{"formula": "Cl-terminated Si0.5Ge0.5(100)-(2×1) (one Cl per dimer atom)", "case": "reaction SiH3Cl → SiH3* + Cl* (opening one of the surface's Si-Ge bonds), supercell area of 1.22 nm²", "xc": "rev-vdW-DF2//r2SCAN+rVV10", "remark": "not checked against measurements; one random arrangement of the alloy", "ΔE, separated reactants → adsorbed products [eV]": 1.01}
{"formula": "bare TiN(100) slab", "case": "tris(methylcyclopentadienyl)yttrium adsorbed on a full inhibitor layer of aniline (bound by aniline → C6H6N* + ½ H2; 4.5 per nm²), 1.78 nm² supercell, gas pressure 10 Pa", "xc": "transition-state theory on optB88-vdW//r2SCAN+rVV10", "remark": "not checked against measurements; with estimated vibrations", "lg θ_eq for molecular adsorption at 250 °C, with no reactions considered": -7.9}
{"formula": "Cu(100), with half a layer of Cl in fourfold hollows (c(2×2)) versus amorphous SiO2 with 4.1 OH per nm²", "case": "initial uptake of Mo(CO)6 with no inhibitor, at 10 Pa precursor", "xc": "transition-state theory on rev-vdW-DF2//r2SCAN+rVV10 (no better than guessing on published processes)", "remark": "this method missed its lab check on sticking probabilities; first steps on ideal surfaces, not a film's selectivity; one patch of a glass that a learned potential made; the slab has a lower form; this approach missed its lab check on selectivity; uptake on Cl-covered Cu may be too high", "lg(uptake rate on Cl-covered Cu / uptake rate on SiO2) at 150 °C": -6.3, "lg(uptake rate on Cl-covered Cu / uptake rate on SiO2) at 250 °C": -4.9, "lg(uptake rate on Cl-covered Cu / uptake rate on SiO2) at 350 °C": -3.9}
{"formula": "a-Al2O3 slab with 7.2 surface OH per nm²", "case": "reaction acetone → acetone* (bound by its C and its O, with one of the surface's OH pulled off it and onto the C in the product's settled form), supercell area of 1.11 nm²", "xc": "ωB97M-V//r2SCAN+rVV10", "remark": "r2SCAN+rVV10 missed its lab check on barriers; a lower path may exist; one patch of a glass that a learned potential made; the slab has a lower form", "ΔE_TS (vs. separated reactants) [eV]": 0.04}
{"formula": "clean (111) facet of Cu", "case": "HfCl4 adsorbed on a full inhibitor layer of CF3C2H4SH (bound by CF3C2H4SH → C3H4SF3* + ½ H2; 6.1 per nm²), less one molecule per cell,, supercell area of 1.48 nm²", "xc": "r2SCAN+rVV10", "remark": "the reference layer relaxed to a lower form", "shortest distance from the molecule's Cl to an inhibitor's H [angstrom]": 2.79, "Hf height of the precursor above the pristine layer's top heavy atom [angstrom]": 1.9, "net charge of the adsorbed molecule by Bader charge analysis [e]": 0.04}
{"formula": "a-HfO2 slab with 6.7 surface OH per nm²", "case": "reaction O-H* + ZnEt2 → O-ZnEt* + C2H6 (ZnEt2 = diethylzinc) at a full inhibitor layer of aniline (bound by aniline + OH* → C6H6N* + H2O; 4.2 per nm²), less one molecule per cell,, 1.19 nm² supercell, gas pressure 10 Pa", "xc": "transition-state theory on HSE06-D3(BJ)//r2SCAN+rVV10", "remark": "not checked against measurements; one patch of a glass that a learned potential made; with estimated vibrations", "Arrhenius E_a of the reaction from the adsorbed state at 250 °C [eV]": 0.53, "log10 of the rate constant from the adsorbed state in s⁻¹ at 250 °C": 6.6, "log10(k_−1/s⁻¹) for the reverse step at 250 °C": -1.5, "log10 γ (γ = reaction probability per collision) at 250 °C": -3.7}
{"formula": "(101) surface of α-cristobalite SiO2 with an areal chlorine density of 4.9 nm⁻²", "case": "MoOCl4 adsorbed, supercell area of 1.63 nm²", "xc": "HSE06-D3(BJ)//r2SCAN+rVV10", "remark": "not checked against measurements", "non-dissociative adsorption energy (negative if bound) [eV]": -0.60}
{"formula": "amorphous TiO2 with 4.1 OH/nm², functionalized by O-H* + MoO2Br2 → O-MoO2Br* + HBr", "case": "H2 adsorbed, supercell area of 1.46 nm²", "xc": "HSE06-D3(BJ)//r2SCAN+rVV10", "remark": "not checked against measurements; one patch of a glass that a learned potential made; the precursor's own reaction is doubtful", "non-dissociative adsorption energy (negative if bound) [eV]": -0.12}
{"formula": "NH2/H-terminated Si(100)-(2×1) (one of each per dimer, all NH2 on the same side of the dimer row)", "case": "reaction N-H* + Hf(NEtMe)4 → N-Hf(NEtMe)3* + HNEtMe (Hf(NEtMe)4 = tetrakis(ethylmethylamido)hafnium), supercell area of 1.18 nm²", "xc": "r2SCAN+rVV10", "remark": "not checked against measurements", "ΔE, separated reactants → adsorbed products [eV]": -1.29, "ΔE, separated reactants → separated products [eV]": -0.56, "energy required to desorb the gaseous product [eV]": 0.73}
{"formula": "bare Ru(10-10)", "case": "MoCl5 adsorbed, 0.92 nm² cell, gas at 10 Pa", "xc": "transition-state theory on optB88-vdW//r2SCAN+rVV10", "remark": "not checked against measurements; its electronic state is in doubt; r2SCAN+rVV10's magnetism here may be an artefact", "lg θ_eq for molecular adsorption at 250 °C, with no reactions considered": 0.0}
{"formula": "amorphous WO3 with 4.1 OH per nm² (a model of tungsten's native oxide), carrying the product of O-H* + MoO2Br2 → O-MoO2Br* + HBr", "case": "H2 adsorbed, 1.46 nm² cell", "xc": "transition-state theory on r2SCAN+rVV10", "remark": "not checked against measurements; one patch of a glass that a learned potential made", "molecular desorption activation energy from the local Arrhenius slope at 250 °C [eV]": 0.01, "log10(A_des / s⁻¹) for molecular desorption at 250 °C": 12.6, "log10 of the molecular desorption rate constant in s⁻¹ at 150 °C": 12.4, "log10 of the molecular desorption rate constant in s⁻¹ at 250 °C": 12.5, "log10 of the molecular desorption rate constant in s⁻¹ at 350 °C": 12.5, "log10 of the molecular desorption rate constant in s⁻¹ at 450 °C": 12.5}
{"formula": "a-Si3N4 slab terminated by NH2 (4.3 nm⁻²) and NH (4.3 nm⁻²)", "case": "tris(methylcyclopentadienyl)yttrium adsorbed, 1.16 nm² supercell, gas pressure 10 Pa", "xc": "transition-state theory on rev-vdW-DF2//r2SCAN+rVV10", "remark": "not checked against measurements; one patch of a glass that a learned potential made; the reference surface relaxed to a lower form; the slab has a lower form", "lg θ_eq for molecular adsorption at 250 °C, with no reactions considered": -3.6}
{"formula": "bare tetragonal W2N(001) in the β-Mo2N structure", "case": "MoO2Cl2 adsorbed on a full inhibitor layer of (dimethylamino)trimethylsilane (bound by SiMe3(NMe2) → SiC5H14N* + ½ H2; 2.0 per nm²), less one molecule per cell,, supercell area of 1.46 nm²", "xc": "transition-state theory on r2SCAN+rVV10", "remark": "not checked against measurements; a better pose may have been missed; its electronic state is in doubt; the slab has a lower form; with estimated vibrations", "molecular desorption activation energy from the local Arrhenius slope at 400 °C [eV]": 6.00, "log10(A_des / s⁻¹) for molecular desorption at 400 °C": 19.4, "log10 of the molecular desorption rate constant in s⁻¹ at 250 °C": -38.4, "log10 of the molecular desorption rate constant in s⁻¹ at 400 °C": -25.5, "log10 of the molecular desorption rate constant in s⁻¹ at 550 °C": -17.3}
{"formula": "distorted bare cubic TaN(100) surface", "case": "tetrakis(dimethylamido)hafnium adsorbed on a full inhibitor layer of (dimethylamino)trimethylsilane (bound by SiMe3(NMe2) → SiC5H14N* + ½ H2; 1.9 per nm²), supercell area of 1.54 nm²", "xc": "r2SCAN+rVV10", "remark": "its electronic state is in doubt; the ideal slab's distortion is peculiar to this cell", "closest approach of the molecule's H to any surface Ta atom [angstrom]": 2.71, "net charge of the adsorbed molecule by Bader charge analysis [e]": -0.03}
{"formula": "bare C54-TiSi2(001)", "case": "tricarbonyl(trimethylenemethane)ruthenium adsorbed on a full inhibitor layer of bis(dimethylamino)dimethylsilane (bound by SiMe2(NMe2)2 → SiC4H12N* + C2H6N*; 1.3 per nm²), less one molecule per cell,, 1.57 nm² cell", "xc": "transition-state theory on rev-vdW-DF2//r2SCAN+rVV10", "remark": "not checked against measurements; the adsorbed molecule has taken so much charge that it has all but reacted; the slab has a lower form; with estimated vibrations", "molecular desorption activation energy from the local Arrhenius slope at 250 °C [eV]": 2.81, "log10 of the molecular desorption rate constant in s⁻¹ at 150 °C": -14.2, "log10 of the molecular desorption rate constant in s⁻¹ at 250 °C": -7.8, "log10 of the molecular desorption rate constant in s⁻¹ at 350 °C": -3.5}
{"formula": "H/Ge(100)-(2×1) at one H per dimer atom", "case": "tetrakis(dimethylamido)hafnium adsorbed, supercell area of 1.28 nm²", "xc": "r2SCAN+rVV10", "remark": "not checked against measurements", "non-dissociative adsorption energy (negative if bound) [eV]": -0.70}
{"formula": "clean (110) facet of W", "case": "tetrakis(dimethylamido)hafnium adsorbed on a full inhibitor layer of (tert-butyl)(dimethylamino)dimethylsilane (bound by SiMe2(tBu)(NMe2) → SiC8H20N* + ½ H2; 2.0 per nm²), 1.48 nm² supercell, gas pressure 10 Pa", "xc": "transition-state theory on r2SCAN+rVV10", "remark": "not checked against measurements; with estimated vibrations", "lg θ_eq for molecular adsorption at 250 °C, with no reactions considered": -8.9}
{"formula": "bare Mo(110)", "case": "reaction MoO2Cl2 → MoOCl2* + O* at a full inhibitor layer of pinacolborane (bound by HBpin → BC6H12O2* + ½ H2; 2.6 per nm²), 1.54 nm² cell, gas at 10 Pa", "xc": "transition-state theory on r2SCAN+rVV10", "remark": "not checked against measurements; from a constrained structure, not a true saddle; other bonds change too; the adsorbed precursor is ionized, so this holds only at about one per cell; the top may be a constrained point on the way into the layer; with estimated vibrations", "log10 of the site-normalised net rate (s⁻¹) at 250 °C, parallel reactions not considered": -5.6, "log10 of the site-normalised net rate (s⁻¹) at 400 °C, parallel reactions not considered": -4.6, "log10 of the site-normalised net rate (s⁻¹) at 550 °C, parallel reactions not considered": -3.8}
{"formula": "wurtzite-type CoO(0001) surface with a bridging OH coverage of 5.7 nm⁻² (model of the native oxide of Co)", "case": "reaction [C4H9O3P]H* + MoO2Cl2 → [C4H9O3P]MoOCl2(OH)* at a full inhibitor layer of butylphosphonic acid (bound by BuPO3H2 → PC4H10O3* + H*; 2.8 per nm²), 1.40 nm² supercell, gas pressure 10 Pa", "xc": "transition-state theory on r2SCAN+rVV10", "remark": "not checked against measurements; a chelated product may be lower; its electronic state is in doubt; the product can fall back, so it assumes a further step that takes 1 s; with estimated vibrations", "log10 of the site-normalised net rate (s⁻¹) at 250 °C, parallel reactions not considered": -2.9, "log10 of the site-normalised net rate (s⁻¹) at 400 °C, parallel reactions not considered": -5.1, "log10 of the site-normalised net rate (s⁻¹) at 550 °C, parallel reactions not considered": -6.4}
{"formula": "Cu2O(100) with 5.6 bridging OH per nm² (a model of copper's native oxide), carrying the product of Mo(cht)(CO)3 → Mo(cht)(CO)2* + CO", "case": "reaction Mo(cht)(CO)2* + H2 → Mo(cht)(CO)2(H2) (which leaves the surface), supercell area of 1.43 nm²", "xc": "HSE06-D3(BJ)//r2SCAN+rVV10", "remark": "not checked against measurements; the reference surface relaxed to a lower form", "activation energy E_a referenced to the adsorbed state [eV]": 0.90, "ΔE_TS (vs. separated reactants) [eV]": 0.78, "ΔE, separated reactants → adsorbed products [eV]": 0.25, "ΔE, separated reactants → separated products [eV]": 1.17, "energy required to desorb the gaseous product [eV]": 0.93}
{"formula": "amorphous MoO3 surface bearing 4.1 OH groups per square nanometer, a model of the native oxide on Mo metal", "case": "reaction BuPO3H2* → BuPO3H2 at a full inhibitor layer of butylphosphonic acid (bound by BuPO3H2 + OH* → PC4H10O3* + H2O; 3.4 per nm²), supercell area of 1.46 nm²", "xc": "transition-state theory on optB88-vdW//r2SCAN+rVV10", "remark": "r2SCAN+rVV10 missed its lab check on layers' densities and losses; from a constrained structure, not a true saddle; one patch of a glass that a learned potential made; with estimated vibrations", "Arrhenius activation energy of the forward reaction at 250 °C [eV]": 1.37, "250 °C rate constant in the forward direction, as log10(k/s⁻¹)": 0.3}
{"formula": "clean (110) facet of Ta", "case": "tetrakis(dimethylamido)hafnium adsorbed, supercell area of 1.23 nm²", "xc": "optB88-vdW//r2SCAN+rVV10", "remark": "not checked against measurements", "non-dissociative adsorption energy (negative if bound) [eV]": -2.91}
{"formula": "OH-terminated hexagonal La2O3(0001) at a coverage of 10.0 OH nm⁻²", "case": "HfCl4 adsorbed on a full inhibitor layer of butanethiol (bound by BuSH + OH* → C4H9S* + H2O; 5.8 per nm²), less one molecule per cell,, supercell area of 1.20 nm²", "xc": "transition-state theory on optB88-vdW//r2SCAN+rVV10", "remark": "not checked against measurements; the slab has a lower form; the surface has many forms, and lower ones may exist; with estimated vibrations", "molecular desorption activation energy from the local Arrhenius slope at 250 °C [eV]": 0.64, "log10 of the molecular desorption rate constant in s⁻¹ at 150 °C": 8.8, "log10 of the molecular desorption rate constant in s⁻¹ at 250 °C": 10.3, "log10 of the molecular desorption rate constant in s⁻¹ at 350 °C": 11.3}